DFT results

crystal & space group & case & method & shortest B-N distance (among the unstrained crystal's neighbours, at the highest stress) [Å] & longest B-N distance (among the unstrained crystal's neighbours, at the highest stress) [Å] \\
\hline
BN & P63mc & wurtzite structure, in tension along [10-10], other stresses relaxed & DFT-r2SCAN & 1.55 & 1.78 \\